Simulation summary

- amorphous Zn0.6La0.4O1.2 on Si: dielectric-dependent PBE0 (remark: a learned potential made the glass; this method failed its lab check) calculated energy gap of the insulator 4.307 eV
- In<sub>0.125</sub>Al<sub>0.25</sub>Ga<sub>0.625</sub>Sb/AlSb heterojunction, coherently strained to (001)-oriented InP<sub>0.5625</sub>Sb<sub>0.4375</sub>: HSE06 + spin-orbit coupling conduction band offset E<sub>c</sub>(AlSb) − E<sub>c</sub>(In<sub>0.125</sub>Al<sub>0.25</sub>Ga<sub>0.625</sub>Sb) 0.392 eV, valence band offset E<sub>v</sub>(In<sub>0.125</sub>Al<sub>0.25</sub>Ga<sub>0.625</sub>Sb) − E<sub>v</sub>(AlSb) 0.369 eV, calculated E<sub>g</sub>(In<sub>0.125</sub>Al<sub>0.25</sub>Ga<sub>0.625</sub>Sb) 0.781 eV, calculated E<sub>g</sub>(AlSb) 1.541 eV
- Zr5Ge3 on AlAs(001): r2SCAN with HSE06 band edges (remark: this method failed its lab check) barrier height Φ<sub>Bn</sub> 0.75 eV, barrier height Φ<sub>Bp</sub> 1.25 eV
- PtGe<sub>2</sub> on InP (001): r2SCAN meta-GGA interfacial energy γ 0.64 J m-2